DFT results

Task: estimate the r2SCAN result for lead replacing indium (PbIn) in ordered In0.25Al0.75P (P-4m2) (1 in every 4 substituted).
Answer: substitution energy 1.88 eV